According to r2SCAN, the (001) ScNiGa2 surface in #63 (6.4 Å film) has a work function Φ of 4.24 eV.